DFT results

CMoNNb (space group R3m, no. 160), O-on-N substitution, dopant: O, 25% by optB88-vdW → N(E) within ~0.4 eV of E_F 0.403 states/eV per atom
BaO6PbTi2 (space group R3m, no. 160) by optB88-vdW (remark: doubtful: the cell and its end members may not have kept one structure) → ΔE_mix vs. R3m BaTiO3 and R3m PbTiO3 0.520 meV atom⁻¹
BaO6PbSrZr (space group P42/mmc, no. 131) by MACE-MPA-0 (machine-learned potential) → cell volume per atom 15.6 Å³/atom
TiFe, (110) film, about 8 Å thick, with Os for the outermost Fe by PBEsol → ⟨d_NN⟩ 2.527 angstrom, thickness t measured between outermost atomic centres 6.450 angstrom, distance from a substituted site to the nearest host atom in the film 2.529 angstrom
ordered Sn1.5Ge1.5C (space group R3m, no. 160) by LDA → formation energy per atom 0.71 eV per atom
PtCu4, (001) film, about 13 Å thick ({110} on the underlying cubic axes) by PBE → E_vac − E_F 4.30 eV
AgBr4Ga (space group C2/m, no. 12), freestanding sheet, thickness of 2 layers by HSE06@PBE → ionization potential 6.99 eV
Mg3SSeTe (space group P3m1, no. 156), (11-20) surface plane, 4.3 Å thick layer by PBEsol → ionization potential 6.27 eV
Co (space group Fm-3m, no. 225), (110) surface plane, 5.0 Å thick layer by PBE → total density of states (TDOS) at E_F 1.160 states/eV per atom, spin polarisation of the electronic states near the Fermi level -70.08 %, maximum local spin moment 1.863 μB
wurtzite ZnS (space group P63mc), Au substituting for Zn, 5.56% Au by revPBE (remark: doubtful: the moment doesn't fit the electron count, so bands are partly filled on this k-mesh) → total spin moment per cell 0.832 μB, maximum local spin moment 0.217 μB
MoSSe (space group P-3m1, no. 164), freestanding sheet, thickness of 3 layers by LDA (remark: doubtful) → ionization potential 4.81 eV
HgMgS3Zn (space group P3m1, no. 156), (11-20) surface plane, 4.0 Å thick layer by PBE → surface energy σ 0.34 J/m^2